DFT results

[DFT (r2SCAN)] In2Ga2AlP5 in Imm2: E_form = -0.50 eV per atom
[hybrid DFT (HSE06)] PtTi₄ in R-3m (remark: doubtful: it includes the strain energy of another functional's geometry): E_form = -0.48 eV per atom
[DFT (r2SCAN)] Si₇Sn₃ in I-4m2, uniaxially strained by +1.5% along [110]: calculated VBM–CBM gap = 0.00 eV
[DFT (r2SCAN)] Cl₂CoF₄Sn in P-1 (remark: doubtful: it relaxed to a cell whose proportions differ from the given one's by over 8%): reciprocal of the direction-averaged inverse hole effective mass = 5.868 m_0, isotropic shear modulus μ (Hill approximation) = 21.20 GPa, E_Hill = 51.92 GPa, Γ-point frequency of the computational cell's topmost phonon branch = 540.0 1/cm, maximum site-projected spin moment = 2.658 μ_B, alloy formation enthalpy from the R-3 parent compounds CoSnF₆ and CoSnCl₆ = 46.27 meV atom⁻¹
[mBJ] Pb₃SrTe₄ in Cmmm (remark: doubtful): effective mass of electrons = 0.18 m_0
[hybrid DFT (HSE06)] CNZr₂ in P6₃/mmc, in the unit cell of Nb₂CN: calculated VBM–CBM gap = 0.00 eV
[optB88-vdW] Ca₂CoNPt in P4/mmm: mean atomic volume = 17.3 Å³ per atom
[MN15-L] KNaZn2P2 in P-3m1: calculated direct band gap = 1.424 eV
[HISS] GeSiSn₃ in R3m: mean atomic volume = 28.7 Å³ per atom
[DFT (r2SCAN)] Al₃NbTa₂Ti₃W₃ in Cmm2: average nearest-neighbor distance around Ta (CN = 14) = 2.966 angstrom
[PET-OMat-S (machine-learned potential)] hexagonal GeMn₃, ε_biax = +2.4% in the (0001) plane, all other strains zero: lowest ω_opt(Γ) (< 0 if imaginary) = 94.04 1/cm
[PET-OMat-S (machine-learned potential)] CCoN₂ in P6₃/mmc: mean atomic volume = 9.1 Å³ per atom
[mBEEF] Ag2ZnSiS4 in I-4: effective mass of electrons = 0.24 m_0
[DFT (r2SCAN)] Ca6ZrSe8 in Fm-3m, -2.25% biaxial strain in the (001) plane: ΔE vs. the undeformed cell = 10.47 meV atom⁻¹, average in-plane stress (tensile positive) = -2.892 GPa
[DFT (PBEsol)] Ti2TaWC4 in P2/m: resistivity ρ at 300 K = 26.4 μΩ cm
[hybrid DFT (HSE06)] TaRhCoZn in I-4m2, at 5 GPa: lowest ω_opt(Γ) (< 0 if imaginary) = 152.1 1/cm
[r2SCAN+D3(BJ)] MoO₅V in P4/n: magnetization M = 0.14 μB/atom
[hybrid DFT (HSE06)] AcAgOSe in P4/nmm, +1% biaxial strain in the (110) plane: calculated VBM–CBM gap = 1.94 eV
[DFT (PBEsol)] Br₂Cl₄Cs₂Se in I4/mmm, +1.5% (001) biaxial strain: static k value = 7.8
[DFT (PBEsol)] AlAsC₂Nb₄ in P-6m2: lowest ω_opt(Γ) (< 0 if imaginary) = 100.3 1/cm, phonon contribution to the basal-plane electrical resistivity at 300 K = 15.44 μΩ cm, phonon-induced electrical resistivity in the c direction at 300 K = 72.73 μΩ cm, dimensionless electron–phonon coupling λel-ph = 0.364, electron mean free path λ (300 K) = 7.548 nm
[DFT (PBEsol)] KGaPH in P3m1 (remark: without LO-TO splitting): highest optical phonon frequency at Γ = 1574 1/cm
[HSE12] Ag₂Ca₂SrZn in C2/m: calculated VBM–CBM gap = 0.00 eV
[hybrid DFT (HSE06)] Au₄Nb in I4/m: lowest ω_opt(Γ) (< 0 if imaginary) = 81.95 1/cm
[hybrid DFT (HSE06)] AlSi₃Y₂ in Imm2: electronic density of states near the Fermi level (within about 0.2 eV) = 0.368 states/eV per atom
[AM05] Hg₄Mg₃Se₂Te₅ in R3m (remark: doubtful: it includes the strain energy of another functional's geometry): E_form = -0.49 eV per atom
[HISS] Na2HgBi in Cmcm (remark: doubtful): electronic density of states near the Fermi level (within about 0.2 eV) = 0.240 states/eV per atom
[DFT-LDA] HgSe₂TeZn₂ in Cm: lowest ω_opt(Γ) (< 0 if imaginary) = 20.53 1/cm
[DFT (PBEsol)] chalcopyrite BeSiAs2 in I-42d: bulk modulus K = 82 GPa
[SevenNet-0 (machine-learned potential)] Ba3Ca4O7 in Immm: mean atomic volume = 17.8 Å³ per atom
[DFT (r2SCAN)] BGaNSb in P3m1, +2.4% (0001) biaxial strain: a-axis length = 3.539 angstrom, lattice parameter c = 5.801 angstrom, calculated density = 5.710 g/cc, mean nearest-neighbor separation = 1.878 angstrom, minimum first-shell coordination distance d_min of B = 1.558 angstrom, maximum distance from B to its first-shell neighbors = 1.558 angstrom
[DFT (r2SCAN)] AgAlGa₂Y in I-4m2: mean atomic volume = 18.9 Å³ per atom
[hybrid DFT (HSE06)] Al₃InNSb₃ in R3m: mean atomic volume = 25.5 Å³ per atom